Pd₃Tl₂Se₂ (R-3m)
functional: DFT-r2SCAN
resistivity times mean free path along worst axis: 25.0 ×10⁻¹⁶ Ω m²

Ti5VMn4 (P4/mmm)
functional: DFT-r2SCAN
resistivity times mean free path along worst axis: 27.7 ×10⁻¹⁶ Ω m²
spin polarisation of current: -39 %

Zr3NbSn2C2 (P3m1)
functional: DFT-r2SCAN
resistivity times mean free path along worst axis: 29.2 ×10⁻¹⁶ Ω m²

Tb₁₁Ni₄In₉ (Cmmm)
functional: DFT-r2SCAN
resistivity times mean free path along worst axis: 57.7 ×10⁻¹⁶ Ω m²

SrCo₂Ga (R-3m)
functional: DFT-r2SCAN
resistivity times mean free path along worst axis: 425 ×10⁻¹⁶ Ω m²

La2Cu2Au3 (Cmcm)
functional: DFT-r2SCAN
resistivity times mean free path along worst axis: 23.2 ×10⁻¹⁶ Ω m²

W3CrB2 (Fmm2)
functional: DFT-r2SCAN
resistivity times mean free path along worst axis: 14.6 ×10⁻¹⁶ Ω m²
spin polarisation of current: -2 %

Cs₃Cu₂CdBr₉ (P-3m1)
functional: r²SCAN+U+rVV10
resistivity times mean free path along worst axis: 83.3 ×10⁻¹⁶ Ω m²

ZrCu₄ZnAl₂ (R-3m)
functional: DFT-r2SCAN
resistivity times mean free path along worst axis: 14.6 ×10⁻¹⁶ Ω m²

MgZr4C2Bi (P-6m2)
functional: DFT-r2SCAN
resistivity times mean free path along worst axis: 62.2 ×10⁻¹⁶ Ω m²

Y₄CSe (C2/c)
functional: DFT-r2SCAN
resistivity times mean free path along worst axis: 137 ×10⁻¹⁶ Ω m²

ThNi₂Ge₂ (I4/mmm)
functional: DFT-r2SCAN
resistivity times mean free path along worst axis: 14.4 ×10⁻¹⁶ Ω m²

Ba3Pt2Cu (Pnma)
functional: DFT-r2SCAN
resistivity times mean free path along worst axis: 43.0 ×10⁻¹⁶ Ω m²

YPd₃Au₂ (Cmmm)
functional: DFT-r2SCAN
resistivity times mean free path along worst axis: 27.9 ×10⁻¹⁶ Ω m²

ScZrCu₄Al₂ (P4/mmm)
functional: DFT-r2SCAN
resistivity times mean free path along worst axis: 17.4 ×10⁻¹⁶ Ω m²

MnIr5 (Amm2)
functional: DFT-r2SCAN
resistivity times mean free path along worst axis: 13.7 ×10⁻¹⁶ Ω m²